| Compound | Symmetry | System | Method | Remark | Result |
|---|---|---|---|---|---|
| monoclinic zirconium oxide | P21/c | Nb substitutional on Zr, lowest-energy structure taken separately for each charge | DD-r2SCAN | not checked against measurements | minimum principal component of the elastic dipole tensor, charge state +1, Fermi level at the valence band maximum (positive for expansion) -9.3 eV; P_2 (principal elastic dipole components ordered P_1 ≤ P_2 ≤ P_3, positive = expansive), q = +1, E_F = E_VBM -5.4 eV; largest principal elastic dipole component, q = +1, Fermi level referenced to and set at the VBM (positive sign for lattice dilation) -3.2 eV |
| amorphous WO3 with 4.1 OH per nm² (a model of tungsten's native oxide) | - | reaction O-H* + HfCl4 → O-HfCl3* + HCl at a full inhibitor layer of bis(dimethylamino)dimethylsilane (bound by SiMe2(NMe2)2 + 2 H* → SiC4H13N* + C2H7N; 2.0 per nm²), less one molecule per cell,, 1.46 nm² cell | HSE06-D3(BJ)//r2SCAN+rVV10 | not checked against measurements; an unconfirmed saddle; one patch of a glass that a learned potential made | ΔE‡ relative to the separated reactants -1.47 eV; activation barrier relative to the adsorbed state 0.59 eV; transition-state energy difference between the inhibited and uninhibited surfaces (inhibited − uninhibited, each at its best site) -0.61 eV |
| (2×2)-O_fcc/Ir(111) at θ_O = 0.25 | - | Cl atom (bonded to Al; one of 2 alike) of intact adsorbed AlCl3, areal coverage of 0.98 per square nanometer | r2SCAN ΔSCF on r2SCAN+rVV10 geometries | its lab check passed, but had no case like this | E_B(Cl 2p3/2) (E_F = 0, calibrated to one experimental line) 198.25 eV |
| Cu segregated to the coincidence interface between Mo(110) and TiN(001) | - | lowest-energy site, one solute atom per 0.84 nm², 12:10 surface unit cell match, twist angle 26.2°, TiN strain -1.9% and -4.1% | r²SCAN | an idealized interface, with no sites tried inside the TiN | minimum Cu-Mo distance from the solute 2.47 angstrom; minimum Cu-Ti distance from the solute 2.54 angstrom; minimum Cu-N distance from the solute 3.35 angstrom; net Bader charge of the Cu solute -0.90 e; site volume of the Cu solute from Voronoi tessellation 13.3 Å3 |
| palladium | Fm-3m | C interstitial migration, CH4 and H2 partial pressures of 1 bar each, dilute-solution approximation, compound formation neglected | r2SCAN+rVV10 + harmonic transition-state theory on rescaled r2SCAN geometries and vibrations | the same calculation in r2SCAN missed its lab check on diffusivities; run without spin, though r2SCAN would give the crystal moments; beyond the dilute limit, so only a formal value | log10 P (permeability in atoms/m/s, T = 800 °C) 16.5 |
| SiGe (space group F-43m) doped with 7.3×10²⁰ cm⁻³ Tl occupying 3.12% of the Ge sublattice | - | long-range-ordered alloy, regularly spaced neutral dopants, constrained to the pristine r2SCAN cell | r²SCAN | the same calculation in HSE06 missed its lab check | SOC correction to m*_opt for the undoped host with rigid bands filled to the same hole density 8 % |
| germanium | Fd-3m | recoil event initiated on the germanium sublattice, primary knock-on atom with 4 bonds to Ge, directed along [0.69 1 -0.38], 54° from head-on with a bonded neighbor, aimed 1.3 Å wide of the Ge atom 4.5 Å ahead, 144-atom system at 0 K | r2SCAN molecular dynamics | not checked against measurements; may depend on the cell's size, as an interstitial ended nearer an image of its vacancy; from the kinematics of one head-on collision with a free atom | minimum hydrogen ion kinetic energy to reach the recoil threshold for any stable defect 481 eV; minimum helium ion kinetic energy to reach the recoil threshold for any stable defect 131 eV; minimum boron ion kinetic energy to reach the recoil threshold for any stable defect 57.6 eV; minimum fluorine ion kinetic energy to reach the recoil threshold for any stable defect 39.5 eV; minimum argon ion kinetic energy to reach the recoil threshold for any stable defect 28.4 eV; minimum arsenic ion kinetic energy to reach the recoil threshold for any stable defect 26.0 eV |
| the gas-phase reaction Zr(iPr)Cl3 → ZrHCl3 + propene | - | - | transition-state theory on ωB97M(2)//PBE0-D3(BJ) | not checked against measurements; the saddle lies below the separated products | log10 of the first-order rate coefficient at the high-pressure limit, in s⁻¹, at 200 °C -0.7; log10 of the first-order rate coefficient at the high-pressure limit, in s⁻¹, at 300 °C 1.7; log10 of the first-order rate coefficient at the high-pressure limit, in s⁻¹, at 400 °C 3.4 |